[r²SCAN+rVV10] CmTeCl (space group P4/nmm): net magnetic moment = 7 μB per formula unit, μ_0M = 1.03 T